Calculated properties

[ωB97M-V//ωB97X-D3(BJ)] gas-phase dissociation PMe⁻ → P⁻ + CH3 (remark: not checked against measurements): dissociation energy D_0 = 2.64 eV
[ωB97M-V//ωB97X-D3(BJ)] gas-phase dissociation CuCl(vtms)⁺ (rearranged) → Cu(vtms) + Cl⁺, vtms: vinyltrimethylsilane (remark: not checked against measurements; the double hybrid and the other functionals disagree): dissociation energy D_0 = 9.37 eV
[ωB97M-V//ωB97X-D3(BJ)] the gas-phase dissociation CuH(acac)⁺ (rearranged) → CuH⁺ + acac, acac: acetylacetonato (remark: not checked against measurements): dissociation energy D_0 = 5.59 eV
[ωB97M-V//ωB97X-D3(BJ)] the gas-phase dissociation B(CH2Ph)Cl2⁺ → BCl2 + CH2Ph⁺ (remark: not checked against measurements): dissociation energy D_0 = 2.58 eV
[ωB97M-V//ωB97X-D3(BJ)] gas-phase dissociation SiCpCl3⁻ → SiCpCl2 + Cl⁻ (remark: not checked against measurements): dissociation energy D_0 = 1.64 eV
[ωB97M-V//ωB97X-D3(BJ)] the gas-phase dissociation GaMe3(C2H4)⁺ → GaMe3⁺ + C2H4 (remark: not checked against measurements): dissociation energy D_0 = 0.64 eV
[ωB97M-V//ωB97X-D3(BJ)] gas-phase dissociation LaCl2(NEtMe)⁺ → LaCl(NEtMe)⁺ + Cl (remark: not checked against measurements): dissociation energy D_0 = 2.99 eV
[ωB97M-V//ωB97X-D3(BJ)] gas-phase dissociation HfCl4(thf)⁺ → HfCl3(thf) + Cl⁺, thf: tetrahydrofuran (remark: not checked against measurements): dissociation energy D_0 = 8.51 eV